DFT results

| crystal | space group | case | theory | result |
|---|---|---|---|---|
| Sc5Si2Sb | No. 69 | Ta_Sc (4-fold site), 1 in every 20 substituted | r2SCAN meta-GGA | a 10.09 angstrom; lattice constant b 10.09 angstrom; c lattice constant 12.91 angstrom; average distance from the dopant site to its 4 nearest neighbors 2.739 angstrom; relative variation of the volume per atom -1.276 % |
| Ti4TaRu3Cu2 | R3m | - | r2SCAN meta-GGA | a 4.360 angstrom; c lattice constant 26.66 angstrom; mass per unit volume 9.111 g cm⁻³; average distance from each atom to its closest neighbor 2.638 angstrom; minimum atomic pair distance r_min 2.597 angstrom |